trigonal TiTaGaC (space group No. 164), at the lattice parameters of HfTaGaC
functional: PBEsol
R at 589 nm: 52.87 %
refractive index at a wavelength of 589 nm: 3.727
k at 589 nm: 3.048
refractive index at a wavelength of 193 nm: 1.596
k at 193 nm: 2.438

Sc2FeC2 (space group C2/m)
functional: PBEsol
R at 589 nm: 46.64 %
refractive index at a wavelength of 589 nm: 2.855
k at 589 nm: 2.558
refractive index at a wavelength of 193 nm: 1.525
k at 193 nm: 1.792

orthorhombic Zr2Co2Li (space group No. 71)
functional: optB86b-vdW
R at 589 nm: 55.33 %
refractive index at a wavelength of 589 nm: 3.540
k at 589 nm: 3.329
refractive index at a wavelength of 193 nm: 0.695
k at 193 nm: 2.165

tetragonal SrCoCuGa2 (space group No. 123)
functional: PBEsol
R at 589 nm: 52.02 %
refractive index at a wavelength of 589 nm: 4.318
k at 589 nm: 2.778
refractive index at a wavelength of 193 nm: 1.193
k at 193 nm: 1.949

tetragonal Ba3In2O6 (space group No. 139), (001) in-plane biaxial strain of -1.6%
functional: SCAN0
remark: doubtful
R at 589 nm: 10.04 %

cubic BiAlH6 (space group No. 225)
functional: r²SCAN
R at 589 nm: 40.39 %
k at 589 nm: 0.654
refractive index at a wavelength of 193 nm: 0.835

MgPd5Sn (space group P4/mmm)
functional: LAK
R at 589 nm: 57.45 %
refractive index at a wavelength of 589 nm: 2.616
k at 589 nm: 3.394
refractive index at a wavelength of 193 nm: 1.055
k at 193 nm: 1.424

tetragonal La2Pt4InCd3 (space group No. 115)
functional: PBEsol
R at 589 nm: 56.55 %
refractive index at a wavelength of 589 nm: 1.938
k at 589 nm: 3.034
refractive index at a wavelength of 193 nm: 1.202
k at 193 nm: 1.659

zinc blende tungsten carbide
functional: BEEF-vdW
R at 589 nm: 55.32 %
refractive index at a wavelength of 589 nm: 3.589
k at 589 nm: 3.327
refractive index at a wavelength of 193 nm: 1.448
k at 193 nm: 2.074

Cu4Ge2Se3S3 (space group Pm)
functional: r²SCAN
R at 589 nm: 9.343 %
refractive index at a wavelength of 589 nm: 1.117
k at 589 nm: 0.668
refractive index at a wavelength of 193 nm: 2.160
k at 193 nm: 1.464

tetragonal Sc4FeIr (space group No. 123)
functional: r²SCAN
R at 589 nm: 48.67 %
refractive index at a wavelength of 589 nm: 2.793
k at 589 nm: 2.716
refractive index at a wavelength of 193 nm: 1.050
k at 193 nm: 2.291

orthorhombic NaS2TaO7 (space group No. 63)
functional: rev-vdW-DF2
R at 589 nm: 12.83 %
refractive index at a wavelength of 589 nm: 2.116
k at 589 nm: 0.000
refractive index at a wavelength of 193 nm: 1.824
k at 193 nm: 0.911